kieserite-type MnSeO₄·H₂O was studied in r²SCAN+U, where its mean spins with what they induce (Mn) equals 5 μB.
CrCaGe₂O₆ (P2₁/c) was studied in hybrid DFT (HSE06), where its computed band gap equals 2.1 eV.